Computed values

wurtzite Al0.86Sc0.14N(0001) capacitor with short-circuited Mo(111) electrodes, bcc molybdenum constrained to the film's in-plane cell, ordered alloy 8 cationic layers thick with minority cations along zigzag chains, one domain, sharp interfaces by HSE06 band edges on the r2SCAN+rVV10 line-up (remark: this method missed its lab check; the electrode is strained by up to 5.8%) -> Schottky barrier for electrons Φ_Bn (P away from the contact) 2.03 eV, E_C − E_F at the interface that the polarisation points towards 1.79 eV, p-type SBH (polarization away from the interface) 2.79 eV, E_F − E_V at the interface that the polarisation points towards 3.04 eV